Simulation summary

## B1 magnesia, C on the O site (CO), 1×10²⁰ cm⁻³ of defects in the -2 charge state, neglecting phonon-carrier scattering
PBEsol (partly with r²SCAN force constants) + T-matrix and Boltzmann transport results
remark: the same calculation in r2SCAN missed its lab check on dopants that give free carriers; the defect's scattering is probably a little low
average phonon-defect scattering rate at 2 THz due to force-constant changes only: 0.16 ns⁻¹
average phonon-defect scattering rate at 3 THz due to force-constant changes only: 0.89 ns⁻¹
average phonon-defect scattering rate at 4 THz due to force-constant changes only: 4.5 ns⁻¹
average phonon-defect scattering rate at 6 THz due to force-constant changes only: 68 ns⁻¹
average phonon-defect scattering rate at 8 THz due to force-constant changes only: 160 ns⁻¹
average phonon-defect scattering rate at 12 THz due to force-constant changes only: 180 ns⁻¹

## gas-phase negative ion formation via e⁻ + WCl₃Br → WCl₂Br + Cl⁻
r²SCAN-D4//ωB97X-D3(BJ) results
remark: not checked against measurements
Eth (thermochemical, 0 K): 0.47 eV

## Ti in place of one Al atom 4.2 Å below the Al/Ru-terminated RuAl(110) surface
r²SCAN+rVV10 on rescaled rev-vdW-DF2 geometries results
remark: the same calculation in rev-vdW-DF2 missed its lab check on pure metals; the slab may have a lower magnetic state
E_sub (Ti replacing Al, solid Ti and Al as references): -0.67 eV

## CN_S defect in free-standing single-layer 2H-WS₂
HSE06 hybrid DFT results
remark: such values missed their lab check
trap level Et − Ev (+1/0): 0.76 eV
trap depth Ec − Et (+1/0): 1.60 eV
(+1/0) charge transition level relative to the vacuum level: -5.36 eV
trap level Et − Ev (0/−1): 1.90 eV
trap depth Ec − Et (0/−1): 0.46 eV
(0/-1) charge transition level relative to the vacuum level: -4.21 eV

## AlMe2Cl adsorbed on Si0.5Ge0.5(100)-(2×1), with one H on each dimer atom, not dissociated, surface concentration 0.82E14 cm-2
RPBE-D3//r²SCAN+rVV10 results
remark: not checked against measurements; one random arrangement of the alloy
adsorption energy relative to half a free dimethylaluminium chloride molecule, [AlMe2Cl]2: 0.00 eV

## self-trapped holes (a peroxide at charge +2) in amorphous In-Zn oxide (In:Zn = 1:2), on atoms within a few Å of an O site at the top of the valence band, originally bonded to Zn at 1.92 Å, Zn at 1.94 Å, In at 2.09 Å, Zn at 2.10 Å
HSE06 (relaxed in HSE06) results
remark: a learned potential made the glass; not checked against measurements, and a related check on crystals missed; one site in one model
trap depth Ec − Et (+2/0): 1.48 eV
trap depth Ec − Et (+2/+1): 1.20 eV
trap depth Ec − Et (+1/0): 1.76 eV
trap level Et − Ev (+2/0): 0.61 eV
trap level Et − Ev (+2/+1): 0.89 eV
trap level Et − Ev (+1/0): 0.34 eV

## (110) face of silicon in which every outermost atom carries one hydrogen atom, reaction PH3 → PH2* + H* (opening one of the surface's Si-Si bonds), 1.25 nm² periodic slab, gas held at 10 Pa
transition-state theory on rev-vdW-DF2//r²SCAN+rVV10 results
remark: this method missed its lab check on sticking probabilities; the product can fall back, so it assumes a further step that takes 1 s
lg(r_net / s⁻¹) per site, competing pathways excluded, T = 150 °C: -18.3
lg(r_net / s⁻¹) per site, competing pathways excluded, T = 250 °C: -14.6
lg(r_net / s⁻¹) per site, competing pathways excluded, T = 350 °C: -13.4
lg(r_net / s⁻¹) per site, competing pathways excluded, T = 450 °C: -13.0

## bare Pt(111), tetrakis(ethylmethylamido)hafnium adsorbed, 1.07 nm² cell, gas at 10 Pa
transition-state theory on r²SCAN+rVV10 results
remark: crowded by its periodic images; its electronic state is in doubt
log10 of the fractional coverage of physisorbed or chemisorbed intact molecules in equilibrium with the gas at 250 °C, not counting reactions: 0.0

## hydrogen interstitial (H_i) in amorphous In-Ga oxide with In:Ga = 2:1, S5 (180-atom structural model)
HSE06 (relaxed in HSE06) results
remark: a learned potential made the glass; the activation energy is too high, to judge by measurements
percolation barrier for migration, referenced to the deepest site, charge +1: 1.21 eV

## clean (100) facet of TiN, ordered monolayer of the thiol C18H38S (R-SH → RS* + ½ H2, R = octadecyl), areal density 3.74 nm⁻², 1-molecule supercell
BEEF-vdW on rev-vdW-DF2 geometries results
remark: this kind of calculation missed its lab check; such changes were mostly too negative
WF shift vs. uncoated substrate: 1.48 eV

## two-atom system of uncharged Ni and In in free space, lowest-lying state found, classical elastic scattering, repulsive part of the interaction, In initially at rest, vs. Ni lab kinetic energy
scalar-relativistic r²SCAN results
remark: not checked against measurements
nuclear stopping cross-section εn at an incident energy of 151 eV: 292 eV Å²
nuclear stopping cross-section εn at an incident energy of 453 eV: 554 eV Å²
nuclear stopping cross-section εn at an incident energy of 1511 eV: 995 eV Å²
nuclear stopping cross-section εn at an incident energy of 4534 eV: 1610 eV Å²

## the reaction CH2CH(CH)O* → CH2CH(C)O* + H* on Mo(321)
rev-vdW-DF2 results
remark: not checked against measurements
energy change of the surface reaction, each species adsorbed on its own: -0.68 eV

## α-Al2O3 in R-3c, interstitial N, charge +2, spin 1/2, about C1 symmetry, nucleus: Al with 6 O at 1.81 to 2.03 Å, 2.55 Å from the atom with the most spin
DD-PBE0 on HSE06 geometries results
remark: a lower, rearranged state exists; the isotropic part lacks core polarization
²⁷Al Fermi contact coupling A_iso: 26.6 MHz
axial hyperfine coupling constant b of ²⁷Al with A∥ = a + 2b: 2.62 MHz

## β-Si₃N₄(0001) with a mixed termination of 6.0 NH₂ nm⁻² and 6.0 NH nm⁻², etch step (*N)2(*NH)Si(OCH3) + HF(g) + H2O(g) → (*N)2SiF(OCH3)···*NH2 + H2O(g) (HF adding across the Si-N back bond (to *NH), with H2O as the proton's relay), in-plane cell area of 1.50 nm²
HSE06-D3(BJ)//r²SCAN+rVV10 results
calculated energy gap Eg of the thin slab with its surface states prior to the reaction: 4.23 eV
slab HOMO energy vs. vacuum before the reaction step: -4.88 eV
slab LUMO energy vs. vacuum before the reaction step: -0.65 eV
calculated gap between the highest occupied and lowest unoccupied levels of the thin slab, surface states included, after the step and loss of any gaseous product: 4.18 eV
E_HOMO of the reacted slab (E_vac = 0, any gas product removed): -4.93 eV
slab LUMO energy vs. vacuum after reaction, with any gas-phase product removed: -0.75 eV

## Gd,Ta-codoped polar orthorhombic HfO₂ (Pca2₁) with 3.12% Gd and 3.12% Ta on the cation sites, at zero stress, single quasirandom Hf₃₀GdTaO₆₄ supercell without domain walls, tensor axes: 1 long axis, 3 along P (P = 0 in fluorite)
r2SCAN meta-GGA results
remark: not checked against measurements
piezoelectric modulus e33: -1.33 C/m2
piezoelectric modulus e31: -1.96 C/m2
piezoelectric modulus e32: -1.49 C/m2
piezoelectric modulus e15: -0.30 C/m2
piezoelectric modulus e24: 0.65 C/m2

## K4P3 in Cmcm, r2SCAN structure, axes a < b < c
DFT (PBEsol) results
remark: without dispersion, so weakly bound layers or chains may lie too far apart
a-axis ρ₀λ figure of merit in the constant-mean-free-path approximation: 29.5 ×10⁻¹⁶ Ω m²
product of bulk resistivity and electron mean free path for current along b, with constant mean free path: 1130 ×10⁻¹⁶ Ω m²
(ρ₀λ)_c, constant mean free path: 186 ×10⁻¹⁶ Ω m²
ρλ (constant λ, from direction-averaged σ): 74.7 ×10⁻¹⁶ Ω m²

## boron nitride (BN) in F4̄3m, cubic, interstitial F (Fᵢ), 1×10²⁰ cm⁻³ of defects in the +1 charge state, neglecting phonon-carrier scattering
PBEsol (partly with r²SCAN force constants) + T-matrix and Boltzmann transport results
remark: the same calculation in r2SCAN missed its lab check on dopants that give free carriers; the defect's scattering is probably a little low; from a small supercell, whose images affect the defect strongly
lattice thermal conductivity suppression (1 − κL/κL,0) at 300 K: 46 %
increase in thermal resistivity at 300 K: 0.97 m K/kW

## monoclinic-phase HfO₂(001) capacitor with Ti₃AlC(001) electrodes, Ti atom (bonded to 1 C at 2.20 Å, 2 O at 2.21 to 2.51 Å and 2 Al at 2.64 to 2.93 Å; 0.3 Å outside the electrode's outer plane) in a stack
PBEsol ΔSCF on r²SCAN geometries results
remark: atoms' shifts narrowly missed their lab check; one small model of the interface; the stack's own moments are left out
Ti 2p3/2 core-electron binding energy (CEBE) from the Fermi level, with one-line calibration to experiment: 455.12 eV
Ti 2p binding energy shift relative to the average peak position in the electrode interior: 0.53 eV
ΔEB(Ti 2p, initial state) relative to the electrode interior mean: 0.80 eV
final-state component of the Ti 2p CLS (vs. mean line in the electrode interior): -0.27 eV

## H at an O vacancy site in amorphous Ga Zn oxide with Ga and Zn in the atomic ratio 5:1, charge: +1, H–Ga bond: 1.56 Å, nearest O to H: 2.53 Å
r2SCAN meta-GGA results
remark: a learned potential made the glass; this method's wavenumbers just missed their lab check
frequency of the highest harmonic H mode: 1914 1/cm
Bader charge of H: -0.42 e

## Cu native-oxide surrogate, Cu₂O(100) with 5.6 bridging OH per square nanometer, reaction Ru(EtCp)2 → C14H17Ru* + H* (by C-H scission, and then H2O leaves to the gas; Ru(EtCp)2 = bis(ethylcyclopentadienyl)ruthenium) at a full inhibitor layer of acetylacetone (enol) (bound by Hacac + OH* → C5H7O2* + H2O; 2.8 per nm²), 1.43 nm² periodic slab, gas held at 10 Pa
transition-state theory on rev-vdW-DF2//r²SCAN+rVV10 results
remark: not checked against measurements; with estimated vibrations
Arrhenius activation energy at 250 °C, relative to the adsorbed state: 2.83 eV
log k (base 10, k in s⁻¹) for the surface reaction from the adsorbed state at 250 °C: -13.2
log10 of the rate constant of the reverse reaction in s⁻¹ at 250 °C: 7.8
Arrhenius activation energy of the gaseous product's desorption step, 250 °C: 1.37 eV
base-10 logarithm of the product desorption rate constant in s⁻¹ at 250 °C: 3.2
log10 of the forward rate per site in s⁻¹ at 250 °C, ignoring the reverse reaction: -23.1

## (1̄11) surface of monoclinic HfO₂, bare at first, after ligand exchange of 0.8 O per nm² at a ratio of 2 F per O, reaction O(surface) + F2(g) → 2 F(surface) + 1/2 O2(g), cell area 1.31 nm²
r²SCAN+rVV10 results
remark: not checked against measurements
mean energy change of the reaction on going from zero to this coverage: -5.84 eV

## molybdenum interstitial in amorphous SiO₂, charge q = 0, average of all cells
DD-PBE0 on r²SCAN geometries results
remark: not checked against measurements; a learned potential made the glass; an electronic state is unsure
diffusion barrier for 10 Å of travel starting at the global-minimum site: 2.38 eV

## hydrolysis of the Si–O bond of Si(OH)₃-OGe(OH)₃ (a cluster model of SiGe oxide) in aqueous solution, competing associative path, not the lowest found, 3 extra explicit waters, pure water
r²SCAN-D4/SMD//B3LYP-D4 results
remark: this method missed its lab check
ΔG‡ at 25 °C (maximum rise in G from the reactants or any prior minimum): 67.6 kJ mol⁻¹

## AuIn2 in Fm-3m
PBEsol + Boltzmann transport with electron-phonon scattering results
remark: the same calculation in r2SCAN missed its lab check on Hall coefficients for a constant mean free path
weak-field ordinary Hall coefficient at 295 K: 1.68 ×10⁻¹⁰ m³/C
295 K carrier Hall mobility (phonon scattering only): 22 cm² V⁻¹ s⁻¹

## the reaction SiH3SiHSiH3* → SiH3SiH* + SiH3* on Si-terminated NiSi2(111)
optB88-vdW//rev-vdW-DF2 results
remark: not checked against measurements
energy change of the surface reaction, each species adsorbed on its own: -0.22 eV

## rock salt Al0.67Sc0.33N with Gd on 2.08% of the cation sites, stress-free, one quasi-random Al31Sc16GdN48 cell
HSE06 on r²SCAN+rVV10 geometries results
remark: not checked against measurements; 4f levels left out
valence band edge relative to the wurtzite VBM, with levels aligned at the anions: 1.25 eV
ΔCBM vs. wurtzite, anion alignment: -1.03 eV

## gaseous ZrFCl⁺, doublet, cation of: chlorofluorozirconium
ωB97X-D3(BJ) results
zero point energy (ZPE): 0.082 eV

## amorphous In-Zn oxide (In:Zn = 2:1), In atom (bonded to 5 O at 2.10 to 2.28 Å), defect-free, quenched sample 2
r²SCAN with semicore states results
remark: such values missed their lab check, which had only other elements; a learned potential made the glass
¹¹⁵In quadrupolar coupling constant C_Q: 332 MHz

## gas-phase reaction Zn(OMe)2 + NH3 → Zn(NH2)(OMe) + MeOH
transition-state theory on ωB97M-V//PBE0-D3(BJ) results
remark: not checked against measurements; the saddle lies below the separated products; the reactants first form a complex; the barrier from the reactants' complex may be much higher
log10 of the pseudo-first-order rate constant in s⁻¹ at 100 Pa of co-reactant and 200 °C: 3.3
log10 of the pseudo-first-order rate constant in s⁻¹ at 100 Pa of co-reactant and 300 °C: 3.2
log10 of the pseudo-first-order rate constant in s⁻¹ at 100 Pa of co-reactant and 400 °C: 3.1

## the reaction SiHBr* → SiH* + Br* on W(110)
harmonic transition-state theory on RPBE//rev-vdW-DF2 results
log10 kf(200 °C) in s⁻¹: 6.4
log10 kf(300 °C) in s⁻¹: 7.4
log10 kf(400 °C) in s⁻¹: 8.2
log10 of the backward rate constant in site⁻¹ s⁻¹ at 300 °C and unit coverages: 1.4

## gas-phase protolysis Ir(MeCp)(cod) + CH3OH → Ir(CH3O)(cod) + MeCpH, MeCpH: 1-methylcyclopentadiene, cod: 1,5-cyclooctadiene
transition-state theory with Eckart tunneling on PW6B95-D3(BJ)//ωB97X-D3(BJ) results
remark: the same calculation in ωB97M-V missed its lab check on rates; part of the path wasn't followed, so the barrier may be higher
log10 of the bimolecular rate constant in cm³/(molecule·s) at 100 °C (high-pressure limit): -34.0
log10 of the bimolecular rate constant in cm³/(molecule·s) at 200 °C (high-pressure limit): -28.5
log10 of the bimolecular rate constant in cm³/(molecule·s) at 300 °C (high-pressure limit): -25.6
log10 of the bimolecular rate constant in cm³/(molecule·s) at 400 °C (high-pressure limit): -23.9

## gas-phase reaction SiH2Et2 → SiH2Et + Et
a collision-limit estimate on ωB97M-V//PBE0-D3(BJ) results
remark: not checked against measurements
log10 of the upper limit to the high-pressure-limit rate constant (s⁻¹) at 200 °C: -20.0
log10 of the upper limit to the high-pressure-limit rate constant (s⁻¹) at 300 °C: -12.9
log10 of the upper limit to the high-pressure-limit rate constant (s⁻¹) at 400 °C: -8.0